Calculated properties

[r²SCAN] Ce(CO3)F (space group P-62m): total magnetic moment per atom = 0.17 μ_B/atom
[r²SCAN+rVV10] Cs5V2As4 (space group I222) (remark: the magnetic order is undecided): total magnetic moment per atom = 0.27 μ_B/atom